{"compound": "a-SiO₂ with a surface OH coverage of 4.1 per nm²", "system": "reaction O-H* + Zr(NMe2)4 → O-Zr(NMe2)3* + HNMe2 (with further changes of bonds; Zr(NMe2)4 = tetrakis(dimethylamido)zirconium), simulation cell cross-section 1.45 nm²", "method": "r2SCAN+rVV10", "remark": "one patch of a glass that a learned potential made; other bonds change too; the slab has a lower form", "d_Zr-O (new bond, product state) [Å]": 1.97}